Calculated properties

When electrons in Mg3N2 in R-3c is calculated with HSE06 + spin-orbit coupling, the highest power factor normalised by the relaxation time at 300 K is 1.9 ×10¹⁰ W/(m K² s), the highest power factor normalised by the relaxation time at 600 K is 5.2 ×10¹⁰ W/(m K² s) and the highest power factor normalised by the relaxation time at 900 K is 9.4 ×10¹⁰ W/(m K² s).

We ran r2SCAN + spin-orbit coupling on electrons in Ga₂Te₂Se in #9 and found that its maximum PF/τ at 300 K with a Seebeck coefficient of at least 100 μV/K in magnitude is 21 ×10¹⁰ W/(m K² s).

We ran r2SCAN + spin-orbit coupling on electrons in Cu2InAlSe2S2 in P1 (remark: The undoped crystal's own electrons and holes change the coefficient by 10 μV/K or more up to 10¹⁸ per cm³ at 900 K, and the second set's often at heavier doping and lower temperature too. Those values hang on the gap, and on giving electrons and holes the same relaxation time. r2SCAN usually makes a gap too narrow. HSE06 gives these bands a gap of 1.71 eV) and found that its maximum PF/τ at 900 K with a Seebeck coefficient of at least 100 μV/K in magnitude is 7.6 ×10¹⁰ W/(m K² s).

We ran r2SCAN + spin-orbit coupling on holes in CuSCN in #186 and found that its highest power factor normalised by the relaxation time at 300 K is 8.4 ×10¹⁰ W/(m K² s), its highest power factor normalised by the relaxation time at 600 K is 24 ×10¹⁰ W/(m K² s) and its highest power factor normalised by the relaxation time at 900 K is 40 ×10¹⁰ W/(m K² s).

We ran HSE06 + spin-orbit coupling on electrons in cation-ordered wurtzite Zn₃WN₄ and found that its highest power factor normalised by the relaxation time at 300 K is 17 ×10¹⁰ W/(m K² s), its highest power factor normalised by the relaxation time at 600 K is 33 ×10¹⁰ W/(m K² s) and its highest power factor normalised by the relaxation time at 900 K is 38 ×10¹⁰ W/(m K² s).

When holes in wurtzite-stannite Cu₂CdGeS₄ in #31 is calculated with HSE06 + spin-orbit coupling, the highest power factor normalised by the relaxation time at 300 K is 10 ×10¹⁰ W/(m K² s), the highest power factor normalised by the relaxation time at 600 K is 30 ×10¹⁰ W/(m K² s) and the highest power factor normalised by the relaxation time at 900 K is 48 ×10¹⁰ W/(m K² s).

When holes in ScInS3 in Cmc21 is calculated with HSE06 + spin-orbit coupling, the highest power factor normalised by the relaxation time at 300 K is 4.5 ×10¹⁰ W/(m K² s), the highest power factor normalised by the relaxation time at 600 K is 11 ×10¹⁰ W/(m K² s) and the highest power factor normalised by the relaxation time at 900 K is 22 ×10¹⁰ W/(m K² s).

When holes in chalcopyrite ZnGeN₂ is calculated with r2SCAN + spin-orbit coupling, the highest power factor normalised by the relaxation time at 300 K is 20 ×10¹⁰ W/(m K² s), the highest power factor normalised by the relaxation time at 600 K is 55 ×10¹⁰ W/(m K² s) and the highest power factor normalised by the relaxation time at 900 K is 83 ×10¹⁰ W/(m K² s).

We ran r2SCAN + spin-orbit coupling on holes in Ag₆GeO₄(SO₄) in #141 (remark: The undoped crystal's own electrons and holes change the coefficient by 10 μV/K or more up to 10²⁰ per cm³ at 300 K, up to 10²⁰ at 600 K and up to 10²¹ at 900 K, and the second set's often at heavier doping and lower temperature too. Those values, of which some even have their sign reversed, hang on the gap, and on giving electrons and holes the same relaxation time. r2SCAN usually makes a gap too narrow. HSE06 gives these bands a gap of 0.78 eV) and found that its highest power factor normalised by the relaxation time at 300 K is 4.2 ×10¹⁰ W/(m K² s), its highest power factor normalised by the relaxation time at 600 K is 6.3 ×10¹⁰ W/(m K² s) and its highest power factor normalised by the relaxation time at 900 K is 4.8 ×10¹⁰ W/(m K² s).

When holes in montebrasite (LiAl(PO₄)(OH)) is calculated with r2SCAN + spin-orbit coupling, the highest power factor normalised by the relaxation time at 300 K is 14 ×10¹⁰ W/(m K² s), the highest power factor normalised by the relaxation time at 600 K is 21 ×10¹⁰ W/(m K² s) and the highest power factor normalised by the relaxation time at 900 K is 25 ×10¹⁰ W/(m K² s).

When electrons in BaTa₂O₆ in #55 is calculated with r2SCAN + spin-orbit coupling, the maximum PF/τ at 300 K with a Seebeck coefficient of at least 100 μV/K in magnitude is 9.0 ×10¹⁰ W/(m K² s).

We ran HSE06 + spin-orbit coupling on electrons in MgZrPt₂Sb₂ in #122 and found that its maximum PF/τ at 300 K with a Seebeck coefficient of at least 100 μV/K in magnitude is 1.4 ×10¹⁰ W/(m K² s).

We ran r2SCAN + spin-orbit coupling on electrons in La₂MoO₆ in #121 and found that its highest power factor normalised by the relaxation time at 300 K is 20 ×10¹⁰ W/(m K² s), its highest power factor normalised by the relaxation time at 600 K is 23 ×10¹⁰ W/(m K² s) and its highest power factor normalised by the relaxation time at 900 K is 22 ×10¹⁰ W/(m K² s).

When holes in C₁₆H₁₂Ag₂N₈ in #2 is calculated with HSE06 + spin-orbit coupling, the highest power factor normalised by the relaxation time at 300 K is 5.0 ×10¹⁰ W/(m K² s), the highest power factor normalised by the relaxation time at 600 K is 8.3 ×10¹⁰ W/(m K² s) and the highest power factor normalised by the relaxation time at 900 K is 8.7 ×10¹⁰ W/(m K² s).

We ran HSE06 + spin-orbit coupling on electrons in TlBiTe₂ in #166 and found that its highest power factor normalised by the relaxation time at 300 K is 8.6 ×10¹⁰ W/(m K² s), its highest power factor normalised by the relaxation time at 600 K is 28 ×10¹⁰ W/(m K² s) and its highest power factor normalised by the relaxation time at 900 K is 55 ×10¹⁰ W/(m K² s).

When holes in CuMgInTe₃ in #8 is calculated with r2SCAN + spin-orbit coupling (remark: The undoped crystal's own electrons and holes change the coefficient by 10 μV/K or more up to 10¹⁸ per cm³ at 900 K, and the second set's often at heavier doping and lower temperature too. Those values hang on the gap, and on giving electrons and holes the same relaxation time. r2SCAN usually makes a gap too narrow. HSE06 gives these bands a gap of 1.24 eV), the maximum PF/τ at 300 K with a Seebeck coefficient of at least 100 μV/K in magnitude is 7.4 ×10¹⁰ W/(m K² s).

We ran r2SCAN + spin-orbit coupling on electrons in BaYS2F in P4/mmm and found that its maximum PF/τ at 600 K with a Seebeck coefficient of at least 100 μV/K in magnitude is 10 ×10¹⁰ W/(m K² s) and its maximum PF/τ at 900 K with a Seebeck coefficient of at least 100 μV/K in magnitude is 22 ×10¹⁰ W/(m K² s).

When holes in Ag₂CdSiSe₂S₂ in #5 is calculated with r2SCAN + spin-orbit coupling (remark: The undoped crystal's own electrons and holes change the coefficient by 10 μV/K or more up to 10¹⁸ per cm³ at 900 K, and the second set's often at heavier doping and lower temperature too. Those values hang on the gap, and on giving electrons and holes the same relaxation time. r2SCAN usually makes a gap too narrow. HSE06 gives these bands a gap of 1.70 eV), the highest power factor normalised by the relaxation time at 300 K is 9.4 ×10¹⁰ W/(m K² s), the highest power factor normalised by the relaxation time at 600 K is 24 ×10¹⁰ W/(m K² s) and the highest power factor normalised by the relaxation time at 900 K is 36 ×10¹⁰ W/(m K² s).

We ran HSE06 + spin-orbit coupling on electrons in Cd₂GeSiAs₄ in #82 and found that its maximum PF/τ at 300 K with a Seebeck coefficient of at least 100 μV/K in magnitude is 1.0 ×10¹⁰ W/(m K² s) and its maximum PF/τ at 600 K with a Seebeck coefficient of at least 100 μV/K in magnitude is 3.4 ×10¹⁰ W/(m K² s).

We ran HSE06 + spin-orbit coupling on holes in Ag2TiTeO6 in R3 and found that its highest power factor normalised by the relaxation time at 300 K is 30 ×10¹⁰ W/(m K² s), its highest power factor normalised by the relaxation time at 600 K is 37 ×10¹⁰ W/(m K² s) and its highest power factor normalised by the relaxation time at 900 K is 36 ×10¹⁰ W/(m K² s).

When electrons in Cs2H6TeO6Cl2 in P21/c is calculated with r2SCAN + spin-orbit coupling, the highest power factor normalised by the relaxation time at 300 K is 3.6 ×10¹⁰ W/(m K² s), the highest power factor normalised by the relaxation time at 600 K is 7.9 ×10¹⁰ W/(m K² s) and the highest power factor normalised by the relaxation time at 900 K is 9.8 ×10¹⁰ W/(m K² s).

We ran r2SCAN + spin-orbit coupling on electrons in SrIn₂O₄ in #62 and found that its highest power factor normalised by the relaxation time at 300 K is 2.1 ×10¹⁰ W/(m K² s), its highest power factor normalised by the relaxation time at 600 K is 5.9 ×10¹⁰ W/(m K² s) and its highest power factor normalised by the relaxation time at 900 K is 11 ×10¹⁰ W/(m K² s).

When holes in Rb₃ScF₆ in #225 is calculated with r2SCAN + spin-orbit coupling (remark: The holes are so heavy that they may hop rather than move in bands, which the calculation assumes), the highest power factor normalised by the relaxation time at 300 K is 13 ×10¹⁰ W/(m K² s), the highest power factor normalised by the relaxation time at 600 K is 15 ×10¹⁰ W/(m K² s) and the highest power factor normalised by the relaxation time at 900 K is 17 ×10¹⁰ W/(m K² s).

We ran HSE06 + spin-orbit coupling on electrons in podlesnoite (BaCa₂(CO₃)₂F₂) and found that its highest power factor normalised by the relaxation time at 300 K is 7.8 ×10¹⁰ W/(m K² s), its highest power factor normalised by the relaxation time at 600 K is 16 ×10¹⁰ W/(m K² s) and its highest power factor normalised by the relaxation time at 900 K is 23 ×10¹⁰ W/(m K² s).